According to transition-state theory on ωB97M-V//r2SCAN+rVV10, the reaction N-H* + Ru(EtCp)2 → N-Ru(EtCp)* + EtCpH (Ru(EtCp)2 = bis(ethylcyclopentadienyl)ruthenium) on a-Si3N4 surface bearing 4.3 NH2 groups and 4.3 NH groups per nm² (surface cell area 1.16 nm², p = 10 Pa) (remark: r2SCAN+rVV10 missed its lab check on sticking probabilities; a higher saddle may lie on the way; a lower path may exist; crowded by its periodic images; its edge-sharing tetrahedra may be unusually reactive; one patch of a glass that a learned potential made; the slab has a lower form) has an Arrhenius Ea of the reaction from the adsorbed state at 250 °C of 2.89 eV and a log10 of the rate constant from the adsorbed state in s⁻¹ at 250 °C of -15.6. At the transition-state theory on r2SCAN+rVV10 level, the reaction O-H* + Ru(EtCp)(NC4H4) → O-Ru(EtCp)* + pyrrole (Ru(EtCp)(NC4H4) = (ethylcyclopentadienyl)(pyrrolyl)ruthenium) at a full inhibitor layer of acetic acid (bound by AcOH + OH* → C2H3O2* + H2O; 3.4 per nm²) on amorphous SiO2 film surface with an areal OH density of 4.1/nm² (surface cell area 1.45 nm², p = 10 Pa) (remark: not checked against measurements; from a constrained structure, not a true saddle; one patch of a glass that a learned potential made; the slab has a lower form; with estimated vibrations) shows an Arrhenius Ea of the reaction from the adsorbed state at 250 °C of 2.34 eV, a log10 of the pre-exponential factor for the reaction from the adsorbed state in s⁻¹ at 250 °C of 11.8, a log10 of the rate constant from the adsorbed state in s⁻¹ at 250 °C of -10.8, a log10 of the reverse rate constant in s⁻¹ at 250 °C of 1.6 and a lg of the reactive collision probability at the surface at 250 °C of -22.6. According to transition-state theory on rev-vdW-DF2//r2SCAN+rVV10, the reaction TaCl5 → TaCl4* + Cl* at a full inhibitor layer of aniline (bound by aniline → C6H6N* + ½ H2; 1.9 per nm²) on Ru (0001), bare (surface cell area 1.57 nm², p = 10 Pa) (remark: not checked against measurements; a higher saddle may lie on the way; the inhibitors move aside, over an unknown barrier; with estimated vibrations) has an Arrhenius Ea of the reaction from the adsorbed state at 400 °C of 0.19 eV, a log10 of the rate constant from the adsorbed state in s⁻¹ at 400 °C of 11.8, a log10 of the reverse rate constant in s⁻¹ at 400 °C of 9.8 and a log10 of the one-way (forward) rate per site in s⁻¹ at 400 °C, with no reverse reaction of 4.0. At the transition-state theory on rev-vdW-DF2//r2SCAN+rVV10 level, the reaction [C6H5N]H* + Hf(OiPr)4 → [C6H5N]Hf(OiPr)3* + iPrOH (Hf(OiPr)4 = tetraisopropoxohafnium) at a full inhibitor layer of aniline (bound by aniline → C6H6N* + ½ H2; 2.0 per nm²) on W (110), bare (surface cell area 1.48 nm², p = 10 Pa) (remark: not checked against measurements; with estimated vibrations) shows an Arrhenius Ea of the reaction from the adsorbed state at 250 °C of 0.66 eV, a log10 of the rate constant from the adsorbed state in s⁻¹ at 250 °C of 6.7, a log10 of the reverse rate constant in s⁻¹ at 250 °C of 11.8 and a lg of the reactive collision probability at the surface at 250 °C of -0.4. At the transition-state theory on rev-vdW-DF2//r2SCAN+rVV10 level, the reaction Ru(tmm)(CO)3 → Ru(tmm)(CO)2* + CO* (Ru(tmm)(CO)3 = tricarbonyl(trimethylenemethane)ruthenium) at a full inhibitor layer of butanethiol (bound by BuSH → C4H9S* + ½ H2; 6.1 per nm²) on Cu (111), bare (surface cell area 1.48 nm², p = 10 Pa) (remark: not checked against measurements; a structure isn't fully relaxed; a surface atom is drawn up, over an unknown barrier; from a constrained structure, not a true saddle; the inhibitors move aside, over an unknown barrier; with estimated vibrations) shows an Arrhenius Ea of the reaction from the adsorbed state at 250 °C of 4.07 eV, a log10 of the rate constant from the adsorbed state in s⁻¹ at 250 °C of -26.2 and a lg of the reactive collision probability at the surface at 250 °C of -42.2. According to transition-state theory on HSE06-D3(BJ)//r2SCAN+rVV10, the reaction O-H* + Hf(NMe2)4 → O-Hf(NMe2)3* + HNMe2 (Hf(NMe2)4 = tetrakis(dimethylamido)hafnium) at a full inhibitor layer of hexamethyldisilazane (bound by SiMe3(NHSiMe3) + H* → SiC3H9* + SiC3H11N; 2.5 per nm²), less one molecule per cell, on amorphous HfO2 film surface with an areal OH density of 6.7/nm² (surface cell area 1.19 nm², p = 10 Pa) (remark: not checked against measurements; from a constrained structure, not a true saddle; one patch of a glass that a learned potential made; the top may be a constrained point on the way into the layer; with estimated vibrations) has an Arrhenius Ea of the reaction from the adsorbed state at 250 °C of 0.20 eV, a log10 of the rate constant from the adsorbed state in s⁻¹ at 250 °C of 10.2 and a lg of the reactive collision probability at the surface at 250 °C of 0.0. At the transition-state theory on optB88-vdW//r2SCAN+rVV10 level, the reaction Mo(NMe2)4 → C8H23MoN4* + H* (by C-H scission, on the surface's metal atoms; Mo(NMe2)4 = tetrakis(dimethylamido)molybdenum) at a full inhibitor layer of acetylacetone (enol) (bound by Hacac → C5H7O2* + ½ H2; 3.4 per nm²) on bare TiN(100) (1.78 nm² cell, gas at 10 Pa) (remark: not checked against measurements; from a constrained structure, not a true saddle; its electronic state is in doubt; with estimated vibrations) shows an Arrhenius Ea of the reaction from the adsorbed state at 250 °C of 3.51 eV, a log10 of the rate constant from the adsorbed state in s⁻¹ at 250 °C of -25.8 and a lg of the reactive collision probability at the surface at 250 °C of -38.4.